Computed values

Within optB88-vdW, monoclinic ordered InSe0.5S0.5 in P2/m is found to have an electron effective mass of 0.10 electron masses.